First-principles data

[r2SCAN] Zr₂HfGeO₈ in I4̄, 1/1 SL (remark: doubtful: two programs disagree under PBEsol): mean distance from Hf to its 4 nearest neighbours = 2.024 Å